Calculated properties

Formula, Case, Theory, Remark, Quadrupole coupling constant C_Q of ¹¹⁵In [MHz]
low-density a-InGaZnO4 model with ρ = 4.75 g·cm⁻³, "In atom (bonded to 5 O at 2.00 to 2.27 Å), pristine, quenched model 5", LAK on r2SCAN geometries, "such values missed their lab check, which had only other elements; a learned potential made the glass", -314